First-principles data

compound, space group, method, energy of mixing from P2S3 and P2Se3 in the P21/c structure [meV/atom]
P8Se11S, P1, HSE06+D3, -0.670